At the PBEsol at r2SCAN's lattice level, B on Mg's site next to Sc on Mg's site in MgO (Fm-3m) (charge +2, Cs symmetry) shows a mean B–O distance (defect B to 3 O neighbours) of 1.413 angstrom.